First-principles data

Task: estimate the a learned potential result for CaCdB2O5 (space group Pc, no. 7) (pair: Ca Cd).
Answer: energy above the parent crystal of the most favorable other chemical ordering, from a machine-learning interatomic potential in cells optimized by it and not by DFT (smallest cells, or any if clearly below the parent) 8 meV/atom

Q: What does a learned potential give for C20Sb3O2F5 (space group P1, no. 1) (pair: F O)?
A: The energy above the parent crystal of the most favorable other chemical ordering, from a machine-learning interatomic potential in cells optimized by it and not by DFT (smallest cells, or any if clearly below the parent) is 1 meV/atom.